Task: estimate the r2SCAN+rVV10 result for Rb2PrInCl6 (P21/c) (remark: with a line 68% as strong at 113 cm⁻¹).
Answer: frequency ω of the phonon with the highest Raman intensity 256 cm-1